We ran SCAN+rVV10 on a neutral tin-on-tellurium antisite defect (site 4 of 4) in monoclinic ordered Sn$_{0.25}$Ge$_{0.75}$Te (#6) (32-atom cell, from the pure elements) (remark: doubtful: it includes the strain energy of another functional's geometry) and found that its E$_f$ is 1.26 eV.
When a neutral O vacancy (site 2 of 2) in Ca2ZnO3 (Immm) (30-atom cell, from the pure elements) is calculated with PBEsol+D3(BJ) (remark: doubtful: it includes the strain energy of another functional's geometry), the E$_f$ is 5.82 eV.